HSE06 hybrid DFT run on hexagonal perovskite CoRbCl3 (P63/mmc, hexagonal), (11-20) face, slab thickness = 10.4 Å finished: magnetic moment = 0.60 μB per atom
PET-OMat-S+D3(BJ) (machine-learned potential) run on Cu2SiS3 (Imm2, orthorhombic) finished: lowest ω_opt(Γ) (< 0 if imaginary) = 70.82 1/cm
SevenNet-0 (machine-learned potential) run on AgPtNb6 (Pm-3, cubic), Au replacing Pt, 1 out of 4 finished: energy of substitution = 1.17 eV
r2SCAN meta-GGA run on UPS (P4/nmm, tetragonal), neutral S-on-P antisite defect, simulation box of 24 atoms finished: electronic DOS in a window of about ±0.4 eV centered on the Fermi energy = 0.869 states/eV per atom, spin polarisation of the electronic states near the Fermi level = 72.12 %, M_tot per cell = 18.75 Bohr magnetons, largest atomic spin magnetic moment = 2.267 Bohr magnetons